First-principles data

| Crystal | Symmetry | Case | Method | Remark | Result |
|---|---|---|---|---|---|
| alpha-quartz SiO2 | P3221 | C on O's site next to C on Si's site, charge +1, C1 symmetry, local vibrational mode: the 2nd highest of 3, shared by the defect's C and C | HSE06 at r2SCAN's lattice | its lab check passed, but had no case like this | harmonic wavenumber ν̃ 1517 cm-1 |
| Si(110) with adsorbed H covering the rest of the surface | - | band of the bend of SiH bonded to two Cl and Si (the lower in wavenumber of 2 such; one mode per cell) at the reacting site after the step SiHCl3(g) → SiHCl2* + Cl* (at two bonded surface atoms (bare Si and bare Si)), lateral cell size 1.3 nm² | r2SCAN+rVV10 | the product may have lower forms | band position (harmonic approximation) 755 cm-1; harmonic frequency with H replaced by D 572 cm-1 |
| (0001) face of beta-Si3N4 carrying 6.0 NH2 sites and 6.0 NH sites per nm² | - | band of the rock of CH3 bonded to N (the 3rd highest in wavenumber of 4 such; one mode per cell) at the reacting site after the step N-H* + SiMe2(NMe2)2 → N-SiMe2(NMe2)* + HNMe2, lateral cell size 1.5 nm² | DFT-PBEsol | such values missed their lab check in r2SCAN+rVV10; the product may have lower forms | band position (harmonic approximation) 1074 cm-1 |
| hydroxylated (-111)-oriented monoclinic HfO2 surface with 2.3 × 10¹⁴ terminal and 2.3 × 10¹⁴ bridging OH per cm² | - | band of the bend of OH bonded to two Hf (the 3rd highest in wavenumber of 5 such; one mode per cell) at the reacting site after the step O-H* + HfI4 → O-HfI3* + HI, lateral cell size 1.3 nm² | DFT-PBEsol | such values missed their lab check in r2SCAN+rVV10; the product may have lower forms | band position (harmonic approximation) 1052 cm-1 |